We ran HSE06 on Ir1 O6 Sr1 Te1 (P3̄1c) and found that its calculated direct band gap is 1.81 eV.
When magnesium chromate(VI) (MgCrO₄) (Cmcm) is calculated with HSE06, the calculated direct band gap is 3.88 eV and the bandgap calculated with spin–orbit coupling (SOC) is 3.78 eV.